Simulation summary

When Ag2PdGeSe4 (I-4) is calculated with HSE, the calculated band gap is 0.00 eV. We ran r²SCAN+rVV10 on C13H13BrO3 (Cc, no. 9) and found that its calculated band gap is 4.01 eV. We ran HSE on C6H8N2O2S (P-1, no. 2) and found that its calculated band gap is 3.70 eV. When Sr3Cu3Zn8 (Immm, no. 71) is calculated with r²SCAN, the calculated band gap is 0.00 eV. We ran HSE on RbKZrF6 (P-31c) and found that its calculated band gap is 9.05 eV. When ordered K0.75Na0.25H (Cmmm, no. 65) is calculated with r²SCAN, the calculated band gap is 3.49 eV. We ran HSE on Pb2(CN2)Cl2 (C2/m) and found that its calculated band gap is 3.24 eV. When LiCoAlF6 (P4_2nm, no. 102) is calculated with HSE, the calculated band gap is 5.29 eV. When Na2SbB3O8 (P21/c) is calculated with HSE, the calculated band gap is 5.85 eV. We ran HSE on YH3 (P-3c1) and found that its calculated band gap is 0.37 eV. Experimentally, it has a band gap of 2.45 eV. When Au2Ge (C2/m, no. 12) is calculated with HSE, the calculated band gap is 0.00 eV. We ran r²SCAN on Li3Pu2ZrS6 (C2/m, no. 12) and found that its calculated band gap is 0.00 eV. We ran HSE on RbCdInP2 (C2/m, no. 12) and found that its calculated band gap is 1.19 eV. When Sr2EuRuO6 (P2_1/c, no. 14) is calculated with HSE, the calculated band gap is 2.42 eV. We ran HSE on Tl3UBr2Cl6 (C2/m, no. 12) and found that its calculated band gap is 1.43 eV. We ran HSE on HfZrON2 (I4mm) and found that its calculated band gap is 2.84 eV.